Calculated properties

With MACE-MPA-0 (machine-learned potential), we obtain for HfZr2NbO8 in P-4m2 (-3% biaxial strain in the (110) plane) a V/N of 10.9 Å3/atom. With PET-OMat-S (machine-learned potential), we obtain for CaBe2Ge2-type SrPt₂As₂ (biaxially strained by -1.6% in the (100) plane) a V/N of 20.2 Å3/atom. Calculations on FeC2N2O2 in C2/m with rev-vdW-DF2 yield a V/N of 12.1 Å3/atom. With DFT (PBEsol), we obtain for MgCdS₂ in R3m (biaxially strained by -1.5% in the (101̄0) plane) a V/N of 23.3 Å3/atom. Calculations on Ag₃CuIn₈ in C222 (biaxially strained by -4.5% in the (001) plane) with DFT (PBE) yield a V/N of 21.3 Å3/atom. With DFT (PBEsol), we obtain for VNiI₂F in C2/m a V/N of 21.1 Å3/atom. With DFT (r2SCAN), we obtain for Mo2Ru2CN3 in P3m1 (at 4 GPa) a V/N of 10.2 Å3/atom. Calculations on CdZn3S2Se2 in R3m (-1.2% biaxial strain in the (11-20) plane) with r2SCAN+D3(BJ) yield a V/N of 21.9 Å3/atom.